Calculated properties

* fluorinated monoclinic HfO$_{2}$($\bar{1}$11) surface (18.3 F/nm²), N atom (bonded to 2 C and Hf, and to Hf of the surface) of intact adsorbed HfCp(NMe2)3, 0.76 nm⁻² coverage: HSE06 ΔSCF on r2SCAN+rVV10 geometries (remark: not checked against measurements; the surface is metastable, as it has a lower form; a bond of the surface opens) core-level N 1s binding-energy shift (relative to N bonded to 2 C and Hf in gaseous HfCp(NMe2)3, a mean over 3 such atoms) 3.08 eV
* Si(100)-(2×1), with one F on each dimer atom, N atom (bonded to 2 C and Ti; one of 3 alike) of intact adsorbed Ti(NMe2)4, coverage 0.85 per nm²: HSE06 ΔSCF on r2SCAN+rVV10 geometries (remark: not checked against measurements; partly dissociated, with a bond stretched by over 18%; at best metastable, as a reacted form is lower) core-level N 1s binding-energy shift (relative to N bonded to 2 C and Ti in gaseous Ti(NMe2)4) 1.10 eV
* (101) face of alpha-cristobalite SiO$_{2}$ carrying 4.9 hydroxyls per square nanometre as single silanols, N atom (in C7H13N2Zr; bonded to 2 C and Zr) of the adsorbed product of the step O-Zr(C5H5)(NMe2)2* + NH3 → O-Zr(C5H5)(NH2)(NMe2)* + HNMe2 (earlier: ZrCp(NMe2)3 binds at O-H and loses NMe2 as HNMe2), 0.61 nm⁻² coverage: r2SCAN ΔSCF on r2SCAN+rVV10 geometries (remark: not checked against measurements; the product may have lower forms) core-level N 1s binding-energy shift (relative to N bonded to 2 C and Zr in gaseous ZrCp(NMe2)3, a mean over 3 such atoms) 0.68 eV, initial-state part of the N 1s shift (relative to N bonded to 2 C and Zr in gaseous ZrCp(NMe2)3, a mean over 3 such atoms) 1.19 eV, final-state (screening) part of the N 1s shift (relative to N bonded to 2 C and Zr in gaseous ZrCp(NMe2)3, a mean over 3 such atoms) -0.51 eV
* bare β-Ga2O3(010), N atom (in C2H6N; bonded to 2 C, and to 2 Ga of the surface) of the adsorbed product of the step Hf(NMe2)4 → Hf(NMe2)3* + NMe2*, coverage 0.73 per nm²: HSE06 ΔSCF on r2SCAN+rVV10 geometries (remark: not checked against measurements; the surface is metastable, as it has a lower form; the product may have lower forms) core-level N 1s binding-energy shift (relative to N bonded to 2 C and Hf in gaseous Hf(NMe2)4) 1.92 eV
* alpha-GaN, complex of the Li interstitial and Zn replacing Ga, charge 0, atom: N with 1 Li at 1.93 Å, 3 Ga at 1.93 to 1.95 Å and 1 Zn at 2.11 Å, 1.9 Å from the defect: r2SCAN ΔSCF (remark: such values missed their lab check) core-level N 1s binding-energy shift (relative to the perfect crystal) -0.26 eV, initial-state part of the N 1s shift (relative to the perfect crystal) -0.23 eV, final-state (screening) part of the N 1s shift (relative to the perfect crystal) -0.03 eV
* pseudomorphic Al0.25Ga0.75N on GaN(0001), N atom (bonded to 4 Ga at 1.86 to 2.01 Å; 3.2 Å from the defect's centre; 4.2 Å into the GaN from the interface at the Ga face (0001) of GaN) at an N vacancy (charge +3; 4.2 Å into the GaN from the interface at the Ga face (0001) of GaN) in a stack: r2SCAN ΔSCF on HSE06 geometries (remark: atoms' shifts narrowly missed their lab check; one small model of the interface; the alloy is an ordered stand-in) core-level N 1s binding-energy shift (relative to the mean line inside the GaN without the defect) 1.24 eV
* bare Ge(100), with buckled dimers (p(2×2)), N atom (bonded to 2 C and Si) of intact adsorbed SiH3(NiPr2), coverage 0.78 per nm²: HSE06 ΔSCF on r2SCAN+rVV10 geometries (remark: not checked against measurements) core-level N 1s binding-energy shift (relative to N bonded to 2 C and Si in gaseous SiH3(NiPr2)) -0.24 eV
* zinc-blende InP, complex of a vacant P site and N replacing P, charge +1, atom: N with 4 In at 2.18 to 2.28 Å, part of the defect: r2SCAN ΔSCF (remark: such values missed their lab check; one k-point can split like atoms by about 0.3 eV) core-level N 1s binding-energy shift (relative to N on P's site at charge 0) 0.36 eV, initial-state part of the N 1s shift (relative to N on P's site at charge 0) 0.38 eV, final-state (screening) part of the N 1s shift (relative to N on P's site at charge 0) -0.02 eV
* β-Si$_{3}$N$_{4}$(0001) surface with 6.0 NH$_{2}$ and 6.0 NH groups per nm², N atom (in Cl2H3N2Si; bonded to H, N and Si) of the adsorbed product of the step N-SiCl3* + N2H4 → N-SiCl2(NHNH2)* + HCl (earlier: SiCl4 binds at N-H and loses Cl as HCl), 0.67 nm⁻² coverage: r2SCAN ΔSCF on r2SCAN+rVV10 geometries (remark: not checked against measurements; the product may have lower forms) core-level N 1s binding-energy shift (relative to N bonded to 2 H and N in gaseous N2H4) -1.98 eV, initial-state part of the N 1s shift (relative to N bonded to 2 H and N in gaseous N2H4) -0.02 eV, final-state (screening) part of the N 1s shift (relative to N bonded to 2 H and N in gaseous N2H4) -1.96 eV
* O-precovered Ru(0001) (0.25 ML, hcp sites, 2×2), N atom (bonded to H and 2 C, and to Ru of the surface) of intact adsorbed HNEtMe, 0.99 nm⁻² coverage: r2SCAN ΔSCF on r2SCAN+rVV10 geometries (remark: not checked against measurements) core-level N 1s binding-energy shift (relative to N bonded to H and 2 C in gaseous HNEtMe, after adding the adsorbate-free surface's work function) 0.16 eV, initial-state part of the N 1s shift (relative to N bonded to H and 2 C in gaseous HNEtMe, after adding the adsorbate-free surface's work function) 3.01 eV, final-state (screening) part of the N 1s shift (relative to N bonded to H and 2 C in gaseous HNEtMe, after adding the adsorbate-free surface's work function) -2.85 eV